{"compound": "TaN(10-10) (P-6m2)/ZnSe(110)", "method": "r²SCAN+rVV10", "minimum interfacial distance [angstrom]": 2.15, "interface dipole potential step ΔV [eV]": -0.252}
{"compound": "SrGd2O4(001)/CaF2(111)", "method": "r²SCAN+rVV10", "work of interfacial separation [J m⁻²]": 0.975, "minimum interfacial distance [angstrom]": 2.32, "interface dipole potential step ΔV [eV]": 0.0782}
{"compound": "P21/c La2SiO5(100) on I41/a CaMoO4(112)", "method": "r²SCAN+rVV10 with HSE06 band edges", "band offset VBM(La2SiO5) − VBM(CaMoO4) [eV]": 0.362, "band offset CBM(La2SiO5) − CBM(CaMoO4) [eV]": 1.78}
{"compound": "I-42m Ag2ZnSnS4(001) on P63mc ZnO(11-20)", "method": "r²SCAN+rVV10 with HSE06 band edges", "band offset VBM(Ag2ZnSnS4) − VBM(ZnO) [eV]": 0.766, "band offset CBM(Ag2ZnSnS4) − CBM(ZnO) [eV]": -0.431}